Formula  Theory  Remark  Standard deviation of the (+2/0) charge transition level over sites [eV]  Standard deviation of the (+2/0) charge transition level over sites, after any downhill hop in each charge state [eV]
oxygen vacancy occupied by two hydrogen atoms in low-density amorphous InGaZnO4 (5.24 g/cm³)  r2SCAN  a learned potential made the glass; not checked against measurements; the RPA puts such levels lower in energy  0.10  0.26